Simulation summary

Formula, Space group, Case, Functional, Thermal expansion anisotropy (α_max − α_min along the cell axes) from 300 K to 1200 K in MD with a universal potential [×10⁻⁶ K⁻¹]
Sc4Ga2O, "I4/mmm, No. 139", temperature: 1200, PET-MAD, 4.6
antiperovskite Sc3InN, -, temperature: 1200, PET-MAD, 0.0